First-principles data

- HgCd4Se2Te3 [R3m], +3.6% axial strain along [11-20] at fixed cross-section: MACE-MPA-0 (machine-learned potential) energy relative to the unstrained cell 7.484 meV/atom, uniaxial stress, positive in tension 1.911 GPa
- PtTiGe [P4/nmm], (001) in-plane biaxial strain of +2.25%: SCAN density of states within about 0.2 eV of the Fermi level 0.397 states/eV per atom
- SnGe4Si7 [Cm]: r²SCAN energy of formation 0.08 eV/atom
- CrMgRbCl6 [P312], ferromagnetic: B3LYP largest spin moment on one atom 2.915 μB
- As4Se5 [P2_1/m]: PET-OMat-S+D3(BJ) (machine-learned potential) volume 26.9 Å³/atom
- MoBaH6 [R-3m]: r²SCAN (remark: doubtful: it relaxed to a cell whose proportions differ from the given one's by over 8%) energy of formation 0.09 eV/atom
- PbAuLa [P6_3mc], under +2.25% shear between [1-100] and [0001]: PBE0 calculated band gap 0.00 eV
- Al4GaInSe6 [Cm]: LDA calculated band gap 1.44 eV
- Hf3Si [Cmcm]: SevenNet-0 (machine-learned potential) energy of formation -0.30 eV/atom
- SnCu4Sc [F-43m]: r²SCAN lattice constant a 7.051 Å, density 7.916 g/cm³, mean distance to the nearest neighbour 2.630 Å
- CdAg7 [Fmmm]: LDA density of states within about 0.2 eV of the Fermi level 0.272 states/eV per atom
- Ga5InP2Sb4 [P3m1], under 1 GPa pressure: r²SCAN calculated band gap 0.00 eV
- RuSrBa2S6 [I4/m], under 1.5 GPa pressure: r²SCAN net moment 0.00 μB/atom
- MgSe [P63/mmc]: HSE06 calculated band gap 2.90 eV; vs experiment: MgSe (zinc blende, F-43m): band gap 4.05 eV (300 K)
- CuCoTi4 [P4/mmm], (110) in-plane biaxial strain of +1%: GGA-PBEsol strain normal to the (110) plane -1.035 %
- Ti2Hf3Se9Te [P3m1], -4.5% axial strain along [11-20] at fixed cross-section: r2SCAN+D3(BJ) mean distance to the nearest neighbour 2.603 Å, shortest distance from Te to its first shell of neighbours 2.764 Å, longest distance from Te to its first shell of neighbours 2.798 Å
- MnTiTe4 [P-3m1], (0001) in-plane biaxial strain of +1.5%: vdW-DF-cx net moment 0.48 μB/atom
- ordered Sn0.5Si2.5N4 [Pm], under +6.75% shear between [010] and [001]: PET-OMat-S (machine-learned potential) energy relative to the unstrained cell 14.42 meV/atom, shear stress 5.856 GPa
- Ti2Se3 [R-3m], [11-20] axis strained uniaxially by +2%: r2SCAN+rVV10+SOC density of states within about 0.2 eV of the Fermi level 0.740 states/eV per atom
- CsCl-type uranium antimonide: HSE06 energy of formation -0.79 eV/atom; vs experiment: USb (Fm-3m): formation enthalpy -138.5 kJ/mol, or -0.7177 eV/atom (298.15 K, direct reaction calorimetry)
- IrMnSc [Imma]: PET-OMat-S (machine-learned potential) (remark: doubtful: it relaxed to a cell whose proportions differ from the given one's by over 8%; without LO-TO splitting) top optical phonon 314 cm-1
- Cr2BaO5 [Pmmn], +4.5% axial strain along [001] at fixed cross-section: r²SCAN (remark: doubtful: the result may have an error that comes from the set-up or the analysis) largest spin moment on one atom 1.607 μB
- CdI2-type zirconium ditelluride: rev-vdW-DF2 volume 29.7 Å³/atom
- Au9Zn2Cu [Cmmm]: SevenNet-l3i5 (machine-learned potential) lowest optical phonon at the zone centre (negative if imaginary) 39.63 cm⁻¹
- Pd5Co [R32], (0001) in-plane biaxial strain of -1%: SevenNet-0 (machine-learned potential) energy relative to the unstrained cell 2.697 meV/atom, mean in-plane stress, positive in tension -2.983 GPa
- UGeS [I4/mmm]: r²SCAN net moment 0.78 μB/atom
- Sn2NbTaZrHf [C2]: r²SCAN lattice constant a 5.731 Å, lattice constant b 15.35 Å, lattice constant c 4.037 Å, density 10.28 g/cm³, mean distance to the nearest neighbour 2.893 Å
- Se2Te [C2]: BLYP+D3 volume 30.8 Å³/atom
- Ga4CdSb4S [R3m], [11-20] axis strained uniaxially by +0.8%: r²SCAN volume 28.3 Å³/atom
- RhTiLiGe [F-43m]: r²SCAN energy of formation -0.77 eV/atom
- cinnabar-type cadmium telluride: LDA median energy of the optical transitions 3.189 eV
- C6H8N2O2Te [P2_1/c]: r2SCAN+D3(BJ) (remark: doubtful: it includes the strain energy of another functional's geometry) energy of formation -0.16 eV/atom